First-principles data

Formula; Space group; System; Functional; Remark; Result
conversion of surface-bound RhCl(PF3)2 and BH2 into surface-bound Rh(PF3)2 and BH2Cl on Rh(211); -; -; rev-vdW-DF2; "this method missed its lab check; a bond is so stretched that an adsorbate may be little more than its pieces; the barrier may be far too high, as the path may not begin at the reactant's lowest pose; the path may not begin at the reactant's pose; only an estimate, as no saddle converged; further bonds break past the saddle"; activation barrier from the separately adsorbed reactants 0.74 eV
C_i near the SiO2/4H-SiC interface, polar (0001) and (000-1) faces; -; 0.7 Å into the 4H-SiC from interface 2, the C face, (000-1), of 4H-SiC against SiO2, bonded to 1 C + 3 Si at charge +2, bonded to 1 C + 1 H + 2 Si at charge -2; HISS; "one site in one model; the defect moves or rebonds away from this site; its depth differs with its charge; the same calculation in HSE06 missed its lab check"; "effective correlation energy U (charge 0) 1.24 eV; effective correlation energy U (charge -1) 1.42 eV"
CH3CH(O)CH2N(CH2)CH2 dissociation into CH3CH(O)CH2NCH2 and CH2 on the Ni-terminated (100) surface of δ-Ni2Si (lattice axes b < a < c); -; -; harmonic transition-state theory on rev-vdW-DF2; this method missed its lab check on barriers; "log10 of the forward rate constant in s⁻¹ (200 °C) 0.4; log10 of the forward rate constant in s⁻¹ (300 °C) 2.7; log10 of the forward rate constant in s⁻¹ (400 °C) 4.3; log10 of the backward rate constant in s⁻¹ (300 °C, per site at unit coverages) 3.1"
TiAl3; I4/mmm; Ta migration by the vacancy mechanism, on Al's site, paired with a vacancy of Al; RPBE on r2SCAN geometries; "the same calculation in r2SCAN missed its lab check; a lower, disordered structure isn't counted; an upper bound"; activation energy of diffusion at a fixed vacancy concentration 0.99 eV
Ag(111) with 3.5 Cl per nm² on its terrace; -; etch step *AgCl + *Cl → AgCl2(g) (the Ag is an adatom, and takes Cl from the terrace), 1.15 nm² cell; RPBE//r2SCAN+rVV10; "not checked against measurements; the open-shell product is less sure; the product is barely a minimum"; overall barrier (largest rise from any state to a later one, desorption included) 1.65 eV
a-Al2O3 slab with 7.2 surface OH per nm²; -; "reaction O-H* + Mo(PhEt)2 → O-Mo(PhEt)(PhEt·H)* (Mo(PhEt)2 = bis(ethylbenzene)molybdenum) at a full inhibitor layer of acetic acid (bound by AcOH + OH* → C2H3O2* + H2O; 5.4 per nm²), less one molecule per cell,, 1.11 nm² cell"; r2SCAN+rVV10; "a surface atom is drawn up, over an unknown barrier; an unconfirmed saddle; one patch of a glass that a learned potential made; the reference layer relaxed to a lower form; the slab has a lower form"; "reacting H-C distance at the transition state 1.36 Å; reacting Mo-O distance at the transition state 2.07 Å; reacting O-H distance at the transition state 1.28 Å; reacting Mo-C distance at the transition state 3.25 Å"
isolated neutral Na–Cr atom pair; -; lowest electronic state found, relative to the separate atoms; scalar-relativistic PBE0; not checked against measurements; "interaction energy (1 Å apart) 57.00 eV; interaction energy (1.1 Å apart) 37.35 eV; interaction energy (1.2 Å apart) 24.64 eV; interaction energy (1.3 Å apart) 16.21 eV; interaction energy (1.4 Å apart) 10.85 eV; interaction energy (1.5 Å apart) 7.393 eV"
a-SiO_x with x = 1.75 (simulation cell: Si40O70); -; one H2 molecule, at one cell's bottleneck, in a ring of 8 Si and 7 O atoms, centred 2.58 Å from the nearest atom of the undisturbed glass, closest contact H to O 2.63 Å, at the transition state; r2SCAN+rVV10; the glass is a bond-switching model; "harmonic wavenumber of the guest with the glass held still (highest mode) 4440 cm-1; harmonic wavenumber of the guest with the glass held still (2nd highest mode) 530 cm-1; harmonic wavenumber of the guest with the glass held still (3rd highest mode) 280 cm-1; harmonic wavenumber of the guest with the glass held still (4th highest mode) 220 cm-1"
gaseous CBr3I⁻; -; doublet, anion of: tribromoiodomethane; ωB97X-D3(BJ); -; "Hirshfeld charge on the C atom -0.14 e; Hirshfeld charge on each Br atom -0.12 e; Hirshfeld charge on the I atom -0.51 e; Hirshfeld spin population on the C atom 0.36; Hirshfeld spin population on each Br atom 0.06; Hirshfeld spin population on the I atom 0.45"
GeH4 on an amorphous SiO2 surface with an Si-CH3 density of 4.1 nm⁻²; -; coverage 0.69 per nm², intact; r2SCAN+rVV10; one small patch, and a learned potential made the glass; "net Bader charge on the adsorbate 0.02 e; vacuum level shift on adsorption 0.05 eV"
O interstitial near the amorphous HfO2/amorphous In3GaZn2O8 interface; -; 1.0 Å into the amorphous HfO2 from interface 1, bonded to 1 In + 2 O at charge +2, bonded to 1 Hf + 1 In + 1 Zn at charge -2, Fermi level at the VBM of amorphous In3GaZn2O8, against O2 molecules; hybrid DFT (HSE06); "one site in one model; not checked against measurements"; "formation energy (charge +2) 0.07 eV; formation energy (charge +1) -0.40 eV; formation energy (charge 0) 0.71 eV; formation energy (charge -1) 2.69 eV; formation energy (charge -2) 3.90 eV"
Si(100)-(2×1), with one OH and one H on each dimer, and every OH on the same side of the row; -; "O atom (in C2HF3O2; bonded to C, and to Si of the surface) of reacted CF3COOH (inserted into a surface Si-Si bond), coverage 0.85 per nm²"; HSE06 ΔSCF on r2SCAN+rVV10 geometries; other products may be lower; core-level O 1s binding energy (from the vacuum level of the adsorbate-free surface, calibrated to one measured line) 536.56 eV
wurtzite AlN with Sb on 25% of the cation sites; -; stress-free, one quasi-random Al36Sb12N48 cell; hybrid DFT (HSE06); this method missed its lab check; theoretical band gap (counting any defect levels) 1.59 eV
an extra O atom in amorphous Ru37Ta37N26; -; in one cell, at the most stable site, with nearby atoms Ru 2.04, Ta 2.05, Ta 2.11, Ta 2.12 Å away, without zero-point energy; RPBE on rescaled r2SCAN geometries; "not checked against measurements; a learned potential made the glass"; solution energy at the most stable site (per atom, from triplet O2 gas) -2.68 eV
isolated neutral Al–Se atom pair; -; lowest electronic state found, relative to the separate atoms; scalar-relativistic r2SCAN; not checked against measurements; interaction energy (2 Å apart) -3.729 eV
amorphous Si3N4, surface groups: 4.3 NH2/nm² + 4.3 NH/nm²; -; N,N-dimethylaniline adsorbed, 1.16 nm² cell, gas at 10 Pa; transition-state theory on rev-vdW-DF2//r2SCAN+rVV10; "not checked against measurements; one patch of a glass that a learned potential made; the reference surface relaxed to a lower form; the slab has a lower form"; log10 of the equilibrium fractional coverage by the intact molecule, ignoring reactions (250 °C) -7.4